First-principles data

We ran HSE06 on AlBe4C2N (#186) and found that its calculated min. direct gap is 4.39 eV.
When Na3AgSn2O2H2F10 (#1) is calculated with HSE06, the calculated min. direct gap is 4.23 eV and the calculated E_gap with SO coupling is 4.00 eV.
When ZnTiN2 (zinc titanium nitride) (#115) is calculated with HSE06, the calculated min. direct gap is 4.02 eV.
We ran HSE06 on CaB2O4 (P21/c) and found that its calculated min. direct gap is 8.49 eV.
When Rh3GaFeCu3O9 (#156) is calculated with r2SCAN+U, the calculated min. direct gap is 1.07 eV.
We ran HSE06 on SnGaSe2 (#156) and found that its calculated min. direct gap is 0.75 eV and its calculated E_gap with SO coupling is 0.73 eV.